First-principles data

Calculations on La3Pt (space group P63/mmc) with PET-OMat-S (machine-learned potential) yield a heat of formation of -0.4 eV/atom. With PBE+U, we obtain for monoclinic Ga$_2$Cr$_2$BaO$_7$ (space group C2/c, No. 15) a heat of formation of -2.3 eV/atom. Calculations on Ge5Si3 (space group P3m1) with PET-OMat-S (machine-learned potential) yield a heat of formation of 0.0 eV/atom. Calculations on trigonal AlFeNAs (space group P3m1, No. 156) with PET-OMat-S (machine-learned potential) (remark: not the ground state) yield a heat of formation of 0.0 eV/atom.